First-principles data

r²SCAN+D3(BJ) predicts that a neutral Al-on-Ga antisite in Al2Ga2N3P (Cmm2) (relative to the pure elements, supercell of 32 atoms) (remark: doubtful: it includes the strain energy of another functional's geometry) has a defect formation energy of -1.35 eV.
HSE06 hybrid DFT predicts that a neutral missing Ba atom in VBa2N3 (Cmcm) (relative to the pure elements, supercell of 36 atoms) (remark: doubtful: it includes the strain energy of another functional's geometry) has a defect formation energy of 4.71 eV.
HSE06 hybrid DFT predicts that a neutral missing O atom (site 5 of 6) in ZnLiBO3 (P-1) (relative to the pure elements, supercell of 48 atoms) (remark: doubtful: it includes the strain energy of another functional's geometry) has a defect formation energy of 5.55 eV.
optB88-vdW predicts that a neutral missing Y atom (6-fold site) in Al3Ni2Y (P6/mmm) (relative to the pure elements, supercell of 36 atoms) (remark: doubtful: it includes the strain energy of another functional's geometry) has a defect formation energy of 3.36 eV.
PET-OMat-S (machine-learned potential) gives a neutral missing Se atom in Sc5Se4 (I4/m) (in the scandium-rich limit, using a cell of 27 atoms) a defect formation energy of 1.23 eV.
r2SCAN meta-GGA predicts that a neutral Ge vacancy in a sheet of GeS (32-atom cell, Ge-rich) has a defect formation energy of 2.37 eV.
DFT (PBEsol) predicts that a neutral missing Sn atom in Sn2CuPt9 (P4/mmm) (relative to the pure elements, supercell of 24 atoms) has a defect formation energy of 2.91 eV.
r2SCAN meta-GGA gives a neutral V interstitial in VSiC2 (P3m1) (48-atom cell, from the pure elements) a defect formation energy of 0.97 eV.
rVV10 gives a neutral missing Te atom (site 1 of 3) in ScSb3Se3Te3 (Cm) (relative to the pure elements, supercell of 30 atoms) a defect formation energy of 1.45 eV.
r2SCAN meta-GGA predicts that the neutral O self-interstitial in IrRuO4 (Cmmm) (relative to the pure elements, supercell of 24 atoms) has a defect formation energy of 3.87 eV.
r²SCAN-L predicts that a neutral missing Mg atom in Y2MgN (P63/mmc) (relative to the pure elements, supercell of 32 atoms) (remark: doubtful: it includes the strain energy of another functional's geometry) has a defect formation energy of 1.29 eV.
DFT (PBEsol) predicts that a neutral interstitial Kr atom in PbLiRbCl6 (P312) (relative to the pure elements, supercell of 27 atoms) has a defect formation energy of 0.51 eV.
r²SCAN+rVV10 predicts that a neutral missing Au atom in AuLi7N2 (Cmmm) (relative to the pure elements, supercell of 40 atoms) has a defect formation energy of 0.76 eV.
r²SCAN+rVV10 predicts that the neutral Se self-interstitial in PtSn2TiSe8 (P1) (relative to the pure elements, supercell of 24 atoms) has a defect formation energy of 1.33 eV.
DFT (PBEsol) gives a neutral Mn-on-Rb antisite in Rb2Mn3Se4 (Ibam) (36-atom cell, from the pure elements) (remark: not the ground state) a defect formation energy of 4.04 eV.
r²SCAN+SOC predicts that a neutral Xe interstitial in Sr4AuZn3 (Pmm2) (32-atom cell, from the pure elements) (remark: doubtful: it includes the strain energy of another functional's geometry) has a defect formation energy of 3.01 eV.
MACE-MPA-0 (machine-learned potential) gives a neutral missing Hg atom (next to 4 Te) in Hg2Cd2STe3 (Pmm2) (relative to the pure elements, supercell of 32 atoms) a defect formation energy of 0.89 eV.
r²SCAN+rVV10 gives the neutral O self-interstitial in NaO2Br (P21/c) (relative to the pure elements, supercell of 32 atoms) a defect formation energy of -0.28 eV.
r²SCAN+SOC gives a neutral missing N atom (next to 2 Mo and 3 Ta) in MoTa2N3 (Pmc21) (relative to the pure elements, supercell of 24 atoms) (remark: doubtful: it includes the strain energy of another functional's geometry) a defect formation energy of 2.03 eV.
HSE06 hybrid DFT gives a neutral missing S atom (next to 3 In) in GaIn3SeS3 (Pm) (relative to the pure elements, supercell of 32 atoms) a defect formation energy of 2.39 eV.
GAM predicts that a neutral missing O atom in FeAs2O (Pmc21) (relative to the pure elements, supercell of 32 atoms) (remark: doubtful: it includes the strain energy of another functional's geometry) has a defect formation energy of 2.58 eV.
DFT (PBEsol) gives a neutral missing Sn atom (6-fold site) in Sn2Ru3S2 (R-3m) (relative to the pure elements, supercell of 28 atoms) a defect formation energy of 3.41 eV.
HSE06 hybrid DFT predicts that a neutral missing Pd atom (10-fold site) in SnPdSc (P-62c) (relative to the pure elements, supercell of 36 atoms) (remark: doubtful: it includes the strain energy of another functional's geometry) has a defect formation energy of 2.64 eV.
r²SCAN+D4 gives a neutral In-on-Ga antisite (site 2 of 3) in Ga3In3Se5Te (P3m1) (relative to the pure elements, supercell of 48 atoms) (remark: doubtful: it includes the strain energy of another functional's geometry) a defect formation energy of -0.02 eV.
DFT (PBEsol) predicts that a neutral missing Sb atom (site 3 of 3) in In6P2AsSb3 (Pmm2) (relative to the pure elements, supercell of 24 atoms) has a defect formation energy of 1.81 eV.
r2SCAN meta-GGA gives a neutral Cd vacancy in Cs2Cd2SPo2 (C2/m) (28-atom cell, from the pure elements) a defect formation energy of 2.83 eV.
HSE06 hybrid DFT gives a neutral Al vacancy (site 1 of 3) in Y4PtAl3 (Pmm2) (32-atom cell, from the pure elements) (remark: doubtful: it includes the strain energy of another functional's geometry) a defect formation energy of 1.36 eV.
r²SCAN+rVV10 gives a neutral Ca-on-Ni antisite in Au8Ni4Ca (C2/m) (relative to the pure elements, supercell of 26 atoms) (remark: doubtful: it includes the strain energy of another functional's geometry) a defect formation energy of -0.29 eV.
DFT (PBEsol) gives a neutral interstitial H atom in AgNa2P (Cmcm) (relative to the pure elements, supercell of 32 atoms) a defect formation energy of 0.66 eV.
SevenNet-0 (machine-learned potential) gives a neutral missing Ta atom (3-fold site) in Ta4B3Sn (P63/mmc) (relative to the pure elements, supercell of 48 atoms) a defect formation energy of 3.03 eV.
r2SCAN meta-GGA gives a neutral Cu-on-Ag antisite in SnCuAg2Se4 (I-42m) (relative to the pure elements, supercell of 32 atoms) a defect formation energy of -0.21 eV.
r²SCAN+rVV10 gives a neutral missing Pd atom in a sheet of palladous chloride (in the palladium-rich limit, using a cell of 36 atoms) (remark: doubtful: it includes the strain energy of another functional's geometry) a defect formation energy of 2.13 eV.